HSE06 gives strontium tin iodide (SrSnI4) in C2/m a computed lowest direct bandgap of 2.97 eV, a computed band-gap energy (incl. SOC) of 2.68 eV and a computed direct band gap with SOC of 2.80 eV.
r2SCAN predicts that Cu2MgAsSe4 in I-42m has a V/N of 23.5 Å3/atom.